According to PBE, the (100) surface of HfPtSi2 in Pmn21 (8.2 Å film) has a surface energy of 1.09 J/m^2.
According to r²SCAN, the (100) surface plane of ScPdZn in Cmcm (6.4-Å-thick slab) has a surface energy of 1.55 J/m^2.
According to PET-MAD-S 1.6 (machine-learned potential), the (110) surface plane of ordered Sc0.5In0.5N in P4/mmm (9.1-Å-thick slab) has a surface energy of 1.12 J/m^2.
At the RPBE level, the (001) surface plane of Ta2NbC3 in Immm (14.3-Å-thick slab) (remark: doubtful: it includes the strain energy of another functional's geometry) shows a surface energy of 3.24 J/m^2.
At the PBE level, the (100) surface plane of Cu3BrI2 in Imm2 (4.2-Å-thick slab) shows a surface energy of 0.05 J/m^2.
At the r²SCAN level, the (100) surface plane of AgCuNiSn in Pmn21 (6.7-Å-thick slab) (remark: doubtful: it includes the strain energy of another functional's geometry) shows a surface energy of 1.09 J/m^2.
At the SevenNet-0 (machine-learned potential) level, the (100) surface plane of InScO3 in C2/m (5.8-Å-thick slab) shows a surface energy of 0.76 J/m^2.
At the PBEsol level, the (010) surface plane of monoclinic KO3Cl (16.8-Å-thick slab) shows a surface energy of 0.18 J/m^2.
According to rVV10, the (010) surface plane of BaS2 in C2/c (9.6-Å-thick slab) (remark: doubtful: it includes the strain energy of another functional's geometry) has a surface energy of 0.73 J/m^2.
According to PBE, the (11-20) surface plane of rhombohedral CsGeBr3 (12.0-Å-thick slab) has a surface energy of 0.05 J/m^2.
According to LAK, the (10-10) surface plane of wurtzite InSb in P63mc (4.0-Å-thick slab) (remark: doubtful: it includes the strain energy of another functional's geometry) has a surface energy of 0.32 J/m^2.
At the EAM (force field) level, the (100) surface plane of CoCuAl2 in Pmn21 (6.2-Å-thick slab) shows a surface energy of 1.31 J/m^2.